When Al2Ti3Si2O13 (P312) is calculated with DD-RSH-CAM, the theoretical minimum direct energy gap less the fundamental gap with the dielectric-dependent range-separated hybrid DD-RSH-CAM is 0.15 eV. When ordered Cs2Te1.5S1.5 (P2_1) is calculated with DD-RSH-CAM with spin-orbit coupling, the theoretical minimum direct energy gap less the fundamental gap with the dielectric-dependent range-separated hybrid DD-RSH-CAM is 0.08 eV. We ran DD-RSH-CAM with spin-orbit coupling on Pb2CdS3 (P-3m1) and found that its theoretical minimum direct energy gap less the fundamental gap with the dielectric-dependent range-separated hybrid DD-RSH-CAM is 0.00 eV. We ran DD-RSH-CAM with spin-orbit coupling on Ba2AlTaO6 (Fm-3m) and found that its theoretical minimum direct energy gap less the fundamental gap with the dielectric-dependent range-separated hybrid DD-RSH-CAM is 0.00 eV.